First-principles data

Within r2SCAN, a free-standing 0.58 nm diameter [110] nanowire of cubic triniobium aluminide (space group Pm3̄n, no. 223) (11-atom Al₃Nb₈ repeat unit) (remark: partly reconstructed from the ideal cut; magnetic here, unlike the bulk, perhaps spuriously; functionals differ widely on its moments) is found to have a density of states at the Fermi level (broadened, with the Fermi level inside its gap) of 0.104 states/(eV atom). An O atom (bonded to 2 Ga and 1 Zn; 2.60 Å from the defect) at an O vacancy holding one H (charge -1; as H on metal; the missing O was bonded to 3 Ga; nearest metals Ga at 1.2 Å, Ga at 1.8 Å, Ga at 2.8 Å, Ga at 2.9 Å and Zn at 3.5 Å) in amorphous Ga-Zn-O with Ga:Zn = 2:1 was studied in HSE06 on r2SCAN geometries (remark: such values missed their lab check; a learned potential made the glass; metals trap two of the electrons), where its quadrupole coupling C_Q of ¹⁷O equals 6.06 MHz. Within r2SCAN-D4//ωB97X-D3(BJ), gas-phase protolytic ligand exchange between HfCl₄ and CH₃CH(CH₃)OH forming Hf(CH₃CH(CH₃)O)Cl₃ and HCl (remark: the same calculation in ωB97M-V missed its lab check on activation energies; the saddle lies below the separated products) is found to have an activation enthalpy at 298 K (from separated reactants, singlet path) of -16.3 kJ/mol. Within PBEsol ΔSCF on r2SCAN+rVV10 geometries, a surface N atom (bonded to H and 2 Si, and to Hf of the adsorbate; 0.7 Å below the adsorbate-free surface's top heavy atom) beside intact adsorbed Hf(NMe2)4 on amorphous Si3N4 with 4.3 F and 4.3 NH per nm² (coverage 0.86 per nm²) (remark: its lab check passed, but had no case like this; one small patch, and a learned potential made the glass; the surface is metastable, as it has a lower form) is found to have a core-level N 1s binding energy (from the vacuum level of the adsorbate-free surface, calibrated to one measured line) of 403.11 eV and a core-level N 1s binding-energy shift (relative to the substrate's own line) of 0.18 eV. the [Mo(C₄H₄O₆)(H₂O)₃]⁺ cation in water (octahedral, quartet, ligand bound by 1 alcohol OH and 2 carboxyl O, protonated at alcohol O and coordinated alcohol O; ligand, in any protonation state: L-tartrate) was studied in ωB97M-V/SMD//B3LYP-D4 with no outer waters, where its Wiberg bond order from Mo to the ligand's carboxyl O equals 0.48, its Wiberg bond order from Mo to the ligand's alcohol OH equals 0.35, its lowest Wiberg bond order from Mo to water equals 0.32 and its highest Wiberg bond order from Mo to water equals 0.36. Within PBEsol ΔSCF on r2SCAN+rVV10 geometries, a C atom (in C5H14NSi; bonded to 2 H and N, and to 3 Ti of the surface) of reacted SiMe3(NMe2) (split into C5H14NSi (on Ti) and H (on Ti)) on bare (0001)-oriented titanium surface (adsorbed at a surface density of 0.84 × 10¹⁴ per cm²) (remark: its lab check passed, but had no case like this; other products may be lower) is found to have a core-level C 1s binding energy (from the Fermi level, calibrated to one measured line) of 285.16 eV. Within r2SCAN molecular dynamics, the recoil ejection of HfCl from the surface of aminated monoclinic HfO2(001), with 3.8 bridging NH2 and 3.8 bridging OH per nm², then modified (added HCl: 1.9 per nm²) (one trajectory at a recoil energy of 25.11 eV, collective outward-normal kick to HfCl including bridging ligands, 6 Hf-O and 1 Cl-Hf surface bonds, Hf 3.18 Å below the highest atom, 1.06 nm² cell, 0 K, departing species defined as the kicked atoms and any ligands hanging on them, excluding any that split off) (remark: may be off, as the trajectory didn't conserve energy well) is found to have a kinetic energy of the departing fragment along the normal (at 104.8 fs) of 4.50 eV, a kinetic energy of the departing fragment along the normal (at 133.3 fs) of 2.52 eV, a kinetic energy of the departing fragment along the normal (at 167.43 fs) of 2.19 eV, a kinetic energy of the departing fragment along the normal (at 204.72 fs) of 1.34 eV, a kinetic energy of the departing fragment along the normal (at 255.43 fs) of 0.83 eV and a kinetic energy of the departing fragment along the normal (at 309.36 fs) of 0.77 eV. Within rev-vdW-DF2//r2SCAN+rVV10, the reaction O-Mn(C5H5)* + H2O → O-Mn(OH)* + CpH (co-reactant's ligand exchange; following O-H* + MnCp2 → O-Mn(C5H5)* + CpH; the grafted Mn is bonded to one O and one OH of the surface) on hydroxylated α-cristobalite SiO₂(101) with 4.9 single silanols per nm² (surface supercell of 1.63 nm²) (remark: not checked against measurements; the reference surface isn't in its lowest form; the reference surface relaxed to a lower form) is found to have an adsorption energy before reaction (negative if bound) of -0.68 eV, a reaction energy (from the separated reactants to the separated products) of 0.07 eV, a reaction energy (from the separated reactants to the adsorbed products, before desorption) of -0.66 eV and a desorption energy of the gaseous product of 0.73 eV. Within optB88-vdW//rev-vdW-DF2, the reaction Al(C2H5)3F* + RuF4* → Al(C2H5)2F* + Ru(C2H5)F4* on Al/Ru-terminated RuAl(110) (remark: this method puts whole depositions too far uphill; a bond is so stretched that an adsorbate may be little more than its pieces) is found to have a reaction energy (each species adsorbed separately) of -0.31 eV. Within HSE06, a Ga vacancy near the interface of pseudomorphic Al0.25Ga0.75N on GaN(0001) (6.2 Å into the GaN from interface 1, the Ga face, (0001), of GaN against Al0.25Ga0.75N, at a site bonded to 4 N) (remark: one site in one model; a metastable level; the defect moves or rebonds away from this site; a broken-symmetry spin state; this method missed its lab check) is found to have a transition level above valence band of GaN (+2/+1) of 0.97 eV, a transition level below conduction band of GaN (+2/+1) of 2.25 eV, a transition level above valence band of Al0.25Ga0.75N (+2/+1) of 1.24 eV and a transition level below conduction band of Al0.25Ga0.75N (+2/+1) of 2.48 eV. The etch step *InCl2 + HCl(g) → *InCl2-Cl + H (on 1 O) (HCl splitting its H-Cl bond; once the site has reacted with 2 HCl) on bare bixbyite In2O3(111) (1.78 nm² cell) was studied in RPBE//r2SCAN+rVV10 (remark: not checked against measurements; the reference surface relaxed to a lower form), where its activation barrier (from the adsorbed state) equals 0.17 eV and its transition-state energy (relative to the separated reactants) equals 0.01 eV. Within r2SCAN on r2SCAN+rVV10 geometries, a surface P atom (bonded to In, and to 3 O of the adsorbate; 0.5 Å above the adsorbate-free surface's top heavy atom) beside reacted RuO4 (split into O3Ru (on In and P) and O (on In and P)) on pristine InP(110) (adsorbed at a surface density of 0.68 × 10¹⁴ per cm²) (remark: other products may be lower) is found to have a Bader charge of P (ground state) of 2.54 e and a Bader charge of P (with the core hole, counting its charge) of 2.33 e. A surface O atom (bonded to H and 2 Ti; donating an H bond to Br; 1.2 Å below the adsorbate-free surface's top heavy atom) beside reacted HBr (split into Br (on Ti) and H (on O)) on chlorinated rutile TiO2(110), with 2.6 terminal Cl and 2.6 bridging Cl per nm² (coverage 0.87 per nm²) was studied in PBEsol ΔSCF on r2SCAN+rVV10 geometries (remark: its lab check passed, but had no case like this; other products may be lower), where its core-level O 1s binding energy (from the vacuum level of the adsorbate-free surface, calibrated to one measured line) equals 537.59 eV and its core-level O 1s binding-energy shift (relative to the substrate's own line) equals 1.06 eV. A C atom (in a molecule with no bond to the surface; bonded to 3 H and N; one of 4 alike) of intact adsorbed SiMe2(NMe2)2 on hydroxylated alpha-phase Al₂O₃ (0001) with 15.3 × 10¹⁴ bridging OH groups per cm² (adsorbed at a surface density of 0.73 × 10¹⁴ per cm²) was studied in HSE06 ΔSCF on r2SCAN+rVV10 geometries (remark: its lab check passed, but had no case like this), where its core-level C 1s binding energy (from the vacuum level of the adsorbate-free surface, calibrated to one measured line) equals 290.27 eV. Within PBEsol on HSE06 geometries, S on C's site next to interstitial O in 4H-SiC (space group P63mc) (4H polytype, charge +1, spin 1/2, on the quasi-cubic site of C, about C1 symmetry, nucleus: Si with 4 C at 1.80 to 1.89 Å, 1.8 Å from the atom with the most spin) (remark: this charge is never the stable one) is found to have a net spin on the atom (in its Voronoi cell) of 0.025 electrons. SiH₂Cl₂ adsorbed on silicon-terminated IrSi(011) (lattice axes b < a < c) with a precoverage of 7.6 Si per nm² (A = 1.57 nm²) was studied in RPBE//rev-vdW-DF2 (remark: the same calculation in rev-vdW-DF2 missed its lab check on clean surfaces), where its adsorption energy (negative if bound) equals 0.24 eV. Within B3LYP-D4/C-PCM with no outer waters, the aqueous [Mn(C₂H₅O₇P₂)(OH)(H₂O)₃]⁻ ion (octahedral, quintet, ligand bound by 2 phosphoryl O, protonated at alcohol O and phosphoryl O; ligand, in any protonation state: 1-hydroxyethane-1,1-diphosphonate) is found to have a highest harmonic wavenumber of 3815 cm-1. Within optB88-vdW//rev-vdW-DF2, Pt(CH₃)* → Pt* + CH₃* on the Pt(111) surface (remark: the same calculation in rev-vdW-DF2 missed its lab check; the barrier may be far too high, as the top wasn't joined to the reactant; no saddle, as the path falls straight to the products) is found to have an energy of the proposed path's top above the adsorbed reactant of 0.64 eV. N on O's site next to interstitial H in cubic Y2O3 (space group Ia-3) (charge -1, spin 1/2, about C1 symmetry, nucleus: Y with 6 O at 2.24 to 2.39 Å, 3.78 Å from the atom with the most spin) was studied in PBEsol on HSE06 geometries (remark: this charge is never the stable one), where its net spin on the atom (in its Voronoi cell) equals 0.128 electrons. Within r2SCAN+rVV10, the reaction Sn-O + H2O → Sn-OH + H-O of one molecule with one Sn-O bond in amorphous SnO2 (at one 2.22 Å bond picked as typical, with the attacked Sn bonded to 7 O, and the leaving O to 3 Sn at angles of 113° and 139° to the bond) (remark: this method missed its lab check on reaction energies; a learned potential made the glass; other bonds change too; the search is unsure in glasses with a metal; the attacked bond doesn't fully break) is found to have a reaction energy (from the free gas and the empty glass, negative if favourable) of 0.70 eV. Within r2SCAN+rVV10, a C atom (bonded to O, and to O and Zn of the surface) of intact adsorbed CO on hydroxylated wurtzite ZnO(0001), with 5.6 bridging OH per nm² (coverage 0.92 per nm²) (remark: the slab has an unscreened polarization field; a bond of the surface opens) is found to have a bond length C-O of 1.26 Å, a bond length C-O (to the surface) of 1.30 Å, a bond length C-Zn (to the surface) of 2.08 Å and a height above the adsorbate-free surface's top heavy atom of 0.4 Å. the gas-phase abstraction W((CH3)3CN)2(N(CH3)2)2 + H → W((CH3)3CN)2(CH3NCH2)(N(CH3)2) + H2 was studied in r2SCAN-D4//ωB97X-D3(BJ) (remark: the same calculation in ωB97M-V missed its lab check on transition metals' reaction enthalpies), where its reaction enthalpy at 298 K equals -73.6 kJ/mol. bilayer ZnI₂ with CdI₂-type layers stacked antiparallel in AbC AcB order (stacking written from the bottom layer up, anion sites capitalized) was studied in r2SCAN+rVV10 (remark: not checked against measurements), where its electrostatic potential step (vacuum above minus below) equals 3.8 mV, its mean electrostatic potential at the upper layer's atoms minus the lower's equals 4.3 mV and its electron transfer from the lower layer to the upper equals -0.06 ×10¹² cm⁻². Si₃H₈* dissociation to SiH₃SiH₂SiH₂* + H* on the Ni/Si termination of NiSi(111), Cp-precovered at 1.9 nm⁻² (A = 1.54 nm²) was studied in rev-vdW-DF2 (remark: this method missed its lab check on clean surfaces' barriers; getting through the layer probably has a higher barrier), where its activation barrier from the adsorbed reactant equals 0.14 eV, its reverse activation barrier from the separately adsorbed products equals 1.42 eV and its energy of the transition state relative to the gas-phase reactant equals -0.45 eV. Within HSE06, diffusion of the interstitial H along the Σ5 (001) twist grain boundary in diamond-cubic Si (in the -1 charge state) (remark: not checked against measurements; no finite-size charge correction; a filled level lies in the conduction band, so the defect's own charge may not be the cell's) is found to have a migration barrier (along [-130]) of 1.31 eV and a migration barrier in the easiest direction minus the bulk's of 0.33 eV. TiN(100) with one Ti at 4.2 Å depth replaced by S was studied in RPBE on rescaled rev-vdW-DF2 geometries (remark: the same calculation in rev-vdW-DF2 missed its lab check on pure metals), where its substitution energy (S taken from gaseous H2S minus H2, Ti returned to solid Ti) equals 7.69 eV. Al(CH₃)₃* → Al(CH₃)₂* + CH₃* on Mo(110) precovered with 6.2 O atoms/nm² (A = 1.12 nm²) was studied in harmonic transition-state theory on rev-vdW-DF2 (remark: this method missed its lab check on clean surfaces' barriers; an adsorbed state may be short-lived; may be too fast, as any rise to the separated fragments isn't counted), where its log10 of the forward rate constant in s⁻¹ (200 °C) equals 12.5, its log10 of the forward rate constant in s⁻¹ (300 °C) equals 12.5 and its log10 of the forward rate constant in s⁻¹ (400 °C) equals 12.6. gaseous SbMe2(NEt2)⁺ (doublet, cation of: (diethylamido)dimethylantimony) was studied in ωB97X-D3(BJ), where its zero-point energy equals 5.798 eV. Within r2SCAN, Si on Hf's site next to Si on Hf's site in HfZrO4 (space group Pc) (polar orthorhombic phase, Hf and Zr in alternate (001) planes, charge 0, C1 symmetry, local vibrational mode: the 3rd highest of 3 found about its light atoms, mostly of atoms other than the defect's Si and Si) (remark: its lab check passed, but had no case like this; may lie within the host's longitudinal optical band) is found to have a harmonic wavenumber of 793 cm-1 and a harmonic wavenumber (96-site cell, one k-point) of 806 cm-1. an As dangling bond (backed by two Ga) with Se in place of the As near the interface of Al2O3 on As-terminated GaAs(001) (0.7 Å into the GaAs from interface 1, the upper As-terminated (001) face of GaAs against Al2O3) was studied in HISS (remark: one site in one model; not checked against measurements), where its passivation reaction energy (negative if exothermic) exchanging atoms with trigonal Se and grey As (Fermi level at mid-gap of GaAs) equals -1.14 eV. Within HSE06 on r2SCAN geometries, an O atom (bonded to 3 Ga; 3.82 Å from the defect) at an O vacancy holding one H (charge +1; as H on metal; the missing O was bonded to 3 Ga; nearest metals Ga at 1.6 Å, Ga at 2.0 Å, Ga at 3.0 Å, Ga at 3.1 Å and Zn at 3.3 Å) in amorphous Ga-Zn-O with Ga:Zn = 5:1 (remark: such values missed their lab check; a learned potential made the glass; includes a lasting rearrangement of the glass) is found to have a quadrupole coupling C_Q of ¹⁷O of 6.21 MHz. An O atom (bonded to 2 Ga and 1 Zn; 2.91 Å from the defect) at an O vacancy holding two H (charge 0; as two H on metals; the missing O was bonded to 1 Ga and 2 Zn; nearest metals Ga at 1.8 Å, Zn at 2.0 Å, Zn at 2.1 Å, Zn at 2.8 Å and Zn at 3.7 Å) in amorphous Ga-Zn-O with Ga:Zn = 1:1 was studied in LAK on r2SCAN geometries (remark: such values missed their lab check; a learned potential made the glass), where its quadrupole coupling C_Q of ¹⁷O equals 4.33 MHz.